{"formula": "wurtzite zinc oxide", "case": "vacant Zn site, charge +1, spin 3/2, about C3v symmetry, nucleus: O with 3 Zn at 2.00 to 2.01 Å, with the most spin, mean of 3 alike", "xc": "HSE06", "net p-electron spin within the atom's projector augmented-wave sphere [electrons]": 0.672}
{"formula": "zinc-blende indium phosphide", "sg": "F4̄3m, cubic", "case": "Ge replacing P", "xc": "HSE06", "remark": "not checked against measurements", "ZPL energy for electron capture by the 0 charge state [eV]": 1.04, "relaxation energy E_rel (electron capture, initial charge 0) [eV]": 0.22, "average vibrational quantum for electron capture by a centre of charge 0 [meV]": 25, "Huang–Rhys factor S (lower bound, electron capture, q = 0)": 8.8, "classical ΔEb for nonradiative electron capture at charge 0 [eV]": 0.76, "luminescence peak if a centre of charge 0 captures an electron radiatively [eV]": 0.82}
{"formula": "fcc iridium", "case": "Fe at a substitutional site", "xc": "GGA-PBEsol", "remark": "this method missed its lab check", "defect relaxation volume [Å³]": -2.5, "dE_f/dε for biaxial strain in the (111) plane, tension positive [meV/%]": 89, "strain coefficient of the formation energy for uniaxial stress along [100], tension positive [meV/%]": 26}
{"formula": "H/Si(111), coverage 3.9 H nm⁻², adsorbed on the clean 2×2 adatom/rest-atom reconstruction", "case": "removal of one surface atom as SiH(g), simulation cell with a 1.53 nm² cross-section parallel to the surface", "xc": "r2SCAN+rVV10", "remark": "not checked against measurements; an upper bound", "minimum removal energy over the sites sampled, any ligands coming from the surface [eV]": 4.81}